According to PW6B95-D3(BJ)//ωB97X-D3(BJ), the product complex of the gas-phase protolysis TaCp(CO)4 + N2H4 → Ta(NH2NH)(CO)4 + CpH (S = 0) (remark: not checked against measurements) has an enthalpy at 298 K with respect to the infinitely separated reactants of 99.1 kJ/mol.
According to ωB97M-V//ωB97X-D3(BJ), the product complex (PC) for Rh(NH2)F5 + NH3 → Rh(NH2)2F4 + HF (protolysis, gas phase) (doublet spin state) (remark: not checked against measurements; spin-contaminated) has an enthalpy at 298 K with respect to the infinitely separated reactants of -196.7 kJ/mol.
At the PW6B95-D3(BJ)//ωB97X-D3(BJ) level, the reactant adduct in the vapor-phase ligand-exchange step MoI4 + SiCl4 → MoClI3 + SiCl3I (S = 1) (remark: not checked against measurements) shows an enthalpy at 298 K with respect to the infinitely separated reactants of -17.5 kJ/mol.
According to ωB97M-V//ωB97X-D3(BJ), the reactant adduct in the vapor-phase ligand-exchange step ReCl5 + BH3 → ReHCl4 + BH2Cl (S = 1) (remark: not checked against measurements; strong spin-orbit coupling is left out) has an enthalpy at 298 K with respect to the infinitely separated reactants of -23.8 kJ/mol.
According to ωB97M-V//ωB97X-D3(BJ), the product complex of the gas-phase protolysis Rh(MeCp)(chd) + HI → Rh(chd)I + MeCpH (singlet; MeCpH: 1-methylcyclopentadiene, chd: 1,3-cyclohexadiene) (remark: not checked against measurements) has an enthalpy at 298 K with respect to the infinitely separated reactants of -44.9 kJ/mol.
At the ωB97M-V//ωB97X-D3(BJ) level, the product complex of the gas-phase ligand exchange Pt(acac)2 + Al(CH3)2Cl → Pt(acac)Cl + Al(acac)(CH3)2 (singlet; acac: acetylacetonate) (remark: not checked against measurements) shows an enthalpy at 298 K with respect to the infinitely separated reactants of -146.4 kJ/mol.
At the ωB97M-V//ωB97X-D3(BJ) level, the exit-channel complex of the gas-phase Al(C2H5)3 + NH2 → Al(C2H4)(C2H5)2 + NH3 abstraction (doublet spin state) (remark: not checked against measurements) shows an enthalpy at 298 K with respect to the infinitely separated reactants of -157.9 kJ/mol.
At the r2SCAN-D4//ωB97X-D3(BJ) level, the reactant complex of the gas-phase ligand exchange MoHCl3 + AlH3 → MoH2Cl2 + AlH2Cl (triplet) (remark: not checked against measurements) shows an enthalpy at 298 K with respect to the infinitely separated reactants of -102.7 kJ/mol.